DFT results

crystal; symmetry; theory; remark; result
NiLi3; P4/mmm; PET-OMat-S (machine-learned potential); -; "modulus of rigidity (Hill average) 8.83 GPa; E_VRH 24.11 GPa; elastic stiffness coefficient c11 61.95 GPa; elastic stiffness coefficient c12 8.69 GPa; elastic stiffness coefficient c13 21.34 GPa; elastic stiffness coefficient c33 41.19 GPa"
Cs2ZrCl4Br2; C2/m; PBEsol; -; "modulus of rigidity (Hill average) 5.40 GPa; E_VRH 14.08 GPa; Poisson's ratio from the Hill-averaged bulk and shear moduli 0.303; polycrystalline longitudinal sound velocity 2.239 km s⁻¹; isotropic aggregate VS 1.189 km s⁻¹"
CaPt₃Si₆Sr₂; #12; SevenNet-0 (machine-learned potential); -; "modulus of rigidity (Hill average) 16.84 GPa; E_VRH 47.65 GPa; Poisson's ratio from the Hill-averaged bulk and shear moduli 0.415; polycrystalline longitudinal sound velocity 4.156 km s⁻¹; isotropic aggregate VS 1.585 km s⁻¹; elastic-constant Debye temperature TD 197.2 K"
Ag₃BiCd₂O₆; #12; MACE-MPA-0 (machine-learned potential); -; "modulus of rigidity (Hill average) 22.40 GPa; E_VRH 61.67 GPa; Poisson's ratio from the Hill-averaged bulk and shear moduli 0.377; polycrystalline longitudinal sound velocity 3.995 km s⁻¹; isotropic aggregate VS 1.777 km s⁻¹; elastic-constant Debye temperature TD 233.8 K"
Al2Se5; I4/m; SevenNet-0 (machine-learned potential); -; "modulus of rigidity (Hill average) 13.53 GPa; E_VRH 31.82 GPa; elastic stiffness coefficient c11 23.90 GPa; elastic stiffness coefficient c12 1.26 GPa; elastic stiffness coefficient c13 11.75 GPa; elastic stiffness coefficient c33 84.44 GPa"
Ag₂Au₂Sr; #139; PET-MAD-S 1.6 (machine-learned potential); -; "modulus of rigidity (Hill average) 20.74 GPa; E_VRH 56.32 GPa; elastic stiffness coefficient c11 75.68 GPa; elastic stiffness coefficient c12 54.78 GPa; elastic stiffness coefficient c13 57.91 GPa; elastic stiffness coefficient c33 113.3 GPa"
Sr2SiO4; I4/mmm; MACE-MPA-0 (machine-learned potential); -; "modulus of rigidity (Hill average) 82.58 GPa; E_VRH 204.2 GPa; elastic stiffness coefficient c11 207.6 GPa; elastic stiffness coefficient c12 86.85 GPa; elastic stiffness coefficient c13 88.02 GPa; elastic stiffness coefficient c33 221.5 GPa"
LaAuZn2; R3m; MACE-MPA-0 (machine-learned potential); -; "modulus of rigidity (Hill average) 20.58 GPa; E_VRH 55.16 GPa; elastic stiffness coefficient c11 89.85 GPa; elastic stiffness coefficient c12 40.39 GPa; elastic stiffness coefficient c13 46.24 GPa; elastic stiffness coefficient c33 72.68 GPa"
Cd₂HgSSe₂; #8; PET-OMAD-S (machine-learned potential); -; "modulus of rigidity (Hill average) 14.25 GPa; E_VRH 39.23 GPa; ω_max(Γ) of the simulation cell 264.9 cm^-1; Poisson's ratio from the Hill-averaged bulk and shear moduli 0.377; polycrystalline longitudinal sound velocity 3.391 km s⁻¹; isotropic aggregate VS 1.508 km s⁻¹"
NiRhSc₂; #123; MACE-MPA-0 (machine-learned potential); -; "modulus of rigidity (Hill average) 48.67 GPa; E_VRH 129.0 GPa; elastic stiffness coefficient c11 196.8 GPa; elastic stiffness coefficient c12 81.86 GPa; elastic stiffness coefficient c13 87.01 GPa; elastic stiffness coefficient c33 204.7 GPa"
Cr₃N₄RuTa₄; #107; PBEsol; -; "modulus of rigidity (Hill average) 179.4 GPa; E_VRH 454.7 GPa; ω_max(Γ) of the simulation cell 626.1 cm^-1; mixing energy relative to TaCrN and TaRuN in the P4/nmm structure 5.439 meV/atom; Poisson's ratio from the Hill-averaged bulk and shear moduli 0.267; polycrystalline longitudinal sound velocity 6.604 km s⁻¹"
Li2CdSnSeSTe2; Cm; PBEsol; -; "modulus of rigidity (Hill average) 12.12 GPa; E_VRH 32.17 GPa; Poisson's ratio from the Hill-averaged bulk and shear moduli 0.327; polycrystalline longitudinal sound velocity 3.200 km s⁻¹; isotropic aggregate VS 1.621 km s⁻¹"
Li2HgSnSeTe3; Cm; MACE-MPA-0 (machine-learned potential); -; "modulus of rigidity (Hill average) 9.41 GPa; E_VRH 24.88 GPa; Poisson's ratio from the Hill-averaged bulk and shear moduli 0.323; polycrystalline longitudinal sound velocity 2.639 km s⁻¹; isotropic aggregate VS 1.351 km s⁻¹; elastic-constant Debye temperature TD 141.9 K"
Au₄Bi₃SbSr₄; #215; MACE-MPA-0 (machine-learned potential); -; "modulus of rigidity (Hill average) 13.43 GPa; E_VRH 36.59 GPa; ω_max(Γ) of the simulation cell 124.0 cm^-1; mixing energy relative to SrAuBi and SrAuSb in the F4̄3m structure 0.419 meV/atom; Poisson's ratio from the Hill-averaged bulk and shear moduli 0.362; polycrystalline longitudinal sound velocity 2.701 km s⁻¹"
Al₃Au₄GaMg₄; #215; PET-OMAD-S (machine-learned potential); -; "modulus of rigidity (Hill average) 24.71 GPa; E_VRH 66.67 GPa; ω_max(Γ) of the simulation cell 277.6 cm^-1; mixing energy relative to MgAuGa and MgAuAl in the F4̄3m structure 0.053 meV/atom; Poisson's ratio from the Hill-averaged bulk and shear moduli 0.349; polycrystalline longitudinal sound velocity 3.826 km s⁻¹"
AuSbSr₂; #123; PET-OMat-S (machine-learned potential); -; "modulus of rigidity (Hill average) 20.03 GPa; E_VRH 50.63 GPa; elastic stiffness coefficient c11 61.50 GPa; elastic stiffness coefficient c12 23.98 GPa; elastic stiffness coefficient c13 23.12 GPa; elastic stiffness coefficient c33 58.05 GPa"
Ag₂GeSTe₂; #36; PBEsol; -; "modulus of rigidity (Hill average) 13.67 GPa; E_VRH 37.63 GPa; ω_max(Γ) of the simulation cell 305.6 cm^-1; mixing energy relative to Ag₂GeS₃ and Ag₂GeTe₃ in the Cmc21 structure 24.95 meV/atom; Poisson's ratio from the Hill-averaged bulk and shear moduli 0.377; polycrystalline longitudinal sound velocity 3.418 km s⁻¹"
Ag₃AuIn₂Y₆; #107; SevenNet-0 (machine-learned potential); -; "modulus of rigidity (Hill average) 11.04 GPa; E_VRH 31.35 GPa; ω_max(Γ) of the simulation cell 139.2 cm^-1; mixing energy relative to Y₃Ag₂In and Y₃Au₂In in the P4/mmm structure 1.135 meV/atom; Poisson's ratio from the Hill-averaged bulk and shear moduli 0.420; polycrystalline longitudinal sound velocity 3.364 km s⁻¹"
GaY₃Zn₂; #123; SevenNet-0 (machine-learned potential); -; "modulus of rigidity (Hill average) 19.30 GPa; E_VRH 52.54 GPa; elastic stiffness coefficient c11 87.13 GPa; elastic stiffness coefficient c12 51.44 GPa; elastic stiffness coefficient c13 50.99 GPa; elastic stiffness coefficient c33 86.72 GPa"
BaMoRuAs2; I-4m2; SevenNet-0 (machine-learned potential); -; "modulus of rigidity (Hill average) 18.48 GPa; E_VRH 50.37 GPa; elastic stiffness coefficient c11 93.97 GPa; elastic stiffness coefficient c12 73.42 GPa; elastic stiffness coefficient c13 43.53 GPa; elastic stiffness coefficient c33 66.96 GPa"
S₃Sb₆Se₂Te₄; #8; PET-OMat-S+D3(BJ) (machine-learned potential); -; "modulus of rigidity (Hill average) 17.78 GPa; E_VRH 45.37 GPa; Poisson's ratio from the Hill-averaged bulk and shear moduli 0.276"
Al₄As₂InP₃; #119; GFN1-xTB (tight binding); -; "modulus of rigidity (Hill average) 18.97 GPa; E_VRH 51.96 GPa; elastic stiffness coefficient c11 111.6 GPa; elastic stiffness coefficient c12 33.33 GPa; elastic stiffness coefficient c13 54.08 GPa; elastic stiffness coefficient c33 92.68 GPa"
BiCdPSi; #24; PBEsol; -; "modulus of rigidity (Hill average) 21.96 GPa; E_VRH 58.10 GPa; Poisson's ratio from the Hill-averaged bulk and shear moduli 0.323; polycrystalline longitudinal sound velocity 3.726 km s⁻¹; isotropic aggregate VS 1.907 km s⁻¹; elastic-constant Debye temperature TD 214.3 K"
AgCu₂Rh; #225; PET-MAD-S 1.6 (machine-learned potential); -; "modulus of rigidity (Hill average) 39.53 GPa; E_VRH 109.2 GPa; Poisson's ratio from the Hill-averaged bulk and shear moduli 0.381"
BaCo2B2; I4/mmm; MACE-MPA-0 (machine-learned potential); -; "modulus of rigidity (Hill average) 47.68 GPa; E_VRH 118.6 GPa; elastic stiffness coefficient c11 184.1 GPa; elastic stiffness coefficient c12 17.13 GPa; elastic stiffness coefficient c13 39.54 GPa; elastic stiffness coefficient c33 134.8 GPa"
Zr2W2C3; Imm2; PET-OMat-S (machine-learned potential); -; "modulus of rigidity (Hill average) 145.0 GPa; E_VRH 362.7 GPa; Poisson's ratio from the Hill-averaged bulk and shear moduli 0.251; polycrystalline longitudinal sound velocity 6.367 km s⁻¹; isotropic aggregate VS 3.670 km s⁻¹; elastic-constant Debye temperature TD 517.0 K"
FeGa2S4; P-42m; MACE-MPA-0 (machine-learned potential); not the ground state; "modulus of rigidity (Hill average) 23.04 GPa; E_VRH 59.25 GPa; elastic stiffness coefficient c11 60.60 GPa; elastic stiffness coefficient c12 39.92 GPa; elastic stiffness coefficient c13 34.17 GPa; elastic stiffness coefficient c33 78.39 GPa"
HgTe₃Zn₂; #44; Stillinger-Weber (force field); -; "modulus of rigidity (Hill average) 17.77 GPa; E_VRH 47.49 GPa; Poisson's ratio from the Hill-averaged bulk and shear moduli 0.336; polycrystalline longitudinal sound velocity 3.308 km s⁻¹; isotropic aggregate VS 1.644 km s⁻¹; elastic-constant Debye temperature TD 176.7 K"
CaSbSr; #139; PBEsol; -; "modulus of rigidity (Hill average) 25.44 GPa; E_VRH 61.27 GPa; elastic stiffness coefficient c11 61.96 GPa; elastic stiffness coefficient c12 20.31 GPa; elastic stiffness coefficient c13 15.85 GPa; elastic stiffness coefficient c33 84.67 GPa"
Na3HF2; Immm; SevenNet-0 (machine-learned potential); -; "modulus of rigidity (Hill average) 25.61 GPa; E_VRH 60.56 GPa; Poisson's ratio from the Hill-averaged bulk and shear moduli 0.183; polycrystalline longitudinal sound velocity 5.414 km s⁻¹; isotropic aggregate VS 3.373 km s⁻¹; elastic-constant Debye temperature TD 467.4 K"
As₃GaIn₄Sb₂; #160; PET-OMAD-S (machine-learned potential); -; "modulus of rigidity (Hill average) 22.07 GPa; E_VRH 57.22 GPa; elastic stiffness coefficient c11 78.19 GPa; elastic stiffness coefficient c12 30.19 GPa; elastic stiffness coefficient c13 28.56 GPa; elastic stiffness coefficient c33 90.22 GPa"
CaGa₄Ti₂; #139; PET-OMAD-S (machine-learned potential); -; "modulus of rigidity (Hill average) 46.35 GPa; E_VRH 116.6 GPa; elastic stiffness coefficient c11 149.6 GPa; elastic stiffness coefficient c12 57.21 GPa; elastic stiffness coefficient c13 56.98 GPa; elastic stiffness coefficient c33 96.39 GPa"